Simulation summary

With PBE+U, we obtain for MgCdCr4Se8 [F-43m] a hole mass (harmonic mean over directions) of 0.504 m_e and a largest spin moment on one atom of 3.231 μB.
With DFT-PBE, we obtain for the Vac(Sc)⁰ defect (site 2 of 2) in ordered Sc0.8In0.2N [C2/m, monoclinic] (30-site supercell, all Δμ = 0 relative to the elemental phases) a formation energy of 9.00 eV.
Calculations on the N(i)⁰ defect in PtZn2 [Fm-3m, cubic] (24-atom simulation cell) with AM05 yield a density of states within about 0.4 eV of the Fermi level of 0.304 states/eV per atom.
Calculations on a (0001)-oriented surface of InCu3O2 [R-3m, rhombohedral] (6.5 Å thick) with DFT-PBE yield an ionization energy of 4.66 eV.